First-principles data

1. Fe2Co5Ni in P4/mmm, +1% uniaxial strain along [001]: DFT (PBEsol) length of lattice vector a 2.437 Å, c lattice constant 14.28 Å, density 9.109 g/cm3, mean nearest-neighbor separation 2.437 Å, shortest Ni nearest-neighbour distance 2.437 Å, distance from Ni to its farthest first-shell neighbor 2.461 Å